- amorphous InGaZnO4 of low density (5.53 g/cm³), In atom (bonded to 5 O; 3.31 Å from the defect) at an O vacancy (charge +2; the missing O was bonded to 1 In and 2 Ga; nearest metals In at 2.1 Å, Ga at 2.6 Å, Ga at 2.6 Å, In at 3.3 Å and Zn at 3.4 Å): HSE06 on r2SCAN geometries (remark: such values missed their lab check, which had only other elements; a learned potential made the glass) indium-115 quadrupolar coupling C_Q 347 MHz